Calculated properties

[r2SCAN+rVV10] free-standing (100) slab of monoclinic (P21/c) HfO₂ with 2 cation layers, clean surface (remark: not checked against measurements): surface stress along the cell's 5.18 Å edge (positive if tensile) = 0.00 N/m, surface stress perpendicular to the cell's 5.18 Å edge (positive if tensile) = -0.95 N/m, magnitude of the shear surface stress along the cell's 5.18 Å edge = 0.00 N/m